DFT results

When a film, in (110) orientation, of intermetallic NiCu4 (film thickness ~8 Å, {210}-oriented with respect to the parent cubic axes, Ir in place of the outermost Cu) is calculated with vdW-DF-cx, the DOS within ~0.2 eV of EF is 1.384 states/eV per atom, the spin polarization around the Fermi energy is -45.78 % and the highest spin magnetic moment among all atomic sites is 0.569 Bohr magnetons.
When an intermetallic Ti2PtNiAl2(11-20) slab (space group P-6m2) (thickness t = 4.3 Å) is calculated with r²SCAN, the mean NN distance is 2.596 angstrom, the slab thickness d between the centres of the outermost atoms is 2.706 angstrom and the minimum distance between any two atoms is 2.550 angstrom.
When Zr2NiAsP (space group P63/mmc) is calculated with HSE06, the DOS within ~0.2 eV of EF is 0.141 states/eV per atom.
We ran SevenNet-0+D3(BJ) (machine-learned potential) on TeP2O6Cl2 (space group P-3) and found that its volume is 20.4 A^3/atom.
We ran SevenNet-0 (machine-learned potential) on Cs2KI3 (space group P-3m1) and found that its enthalpy of formation is -1.66 eV per atom.
We ran r²SCAN on F_O in Al2CO (aluminium monoxycarbide) (space group I-42d) (substituted fraction x = 1/8) (remark: doubtful) and found that its total spin moment per cell is 0.186 Bohr magnetons and its highest spin magnetic moment among all atomic sites is 0.004 Bohr magnetons.
When a neutral Nb-on-Al antisite in AlNbO4 (space group C2/c) (24-atom cell) is calculated with r²SCAN, the mean radial displacement of the defect's first coordination shell (positive outward) is 0.097 angstrom and the maximum atomic displacement in the host lattice is 0.199 angstrom.
When S_P (next to 3 P) in P2Se (space group P21/m) (substituted fraction x = 1/16) is calculated with HSE06+D3(BJ), the computed HOMO-LUMO gap is 0.000 eV.
We ran r2SCAN+D3(BJ) on a free-standing 2D crystal of romarchite (stannous oxide) (3-layer-thick film) and found that its energy of cleavage is 0.50 J m-2.
We ran HSE06 on an AgSbS(100) slab (space group Pnma) (thickness t = 12.3 Å) and found that its computed energy band gap is 0.97 eV.
We ran SevenNet-l3i5 (machine-learned potential) on neutral Ge_Nb (next to 9 Ge and 1 Si) in ordered TiNbGe3.5Si0.5 (space group C2) (24-site supercell, all Δμ = 0 relative to the elemental phases) and found that its ΔEf is 3.16 eV.
We ran GAM on SrScPO (space group Pmc21) and found that its computed largest energy gap near the Fermi level is 1.508 eV and its computed HOMO-LUMO gap is 1.508 eV.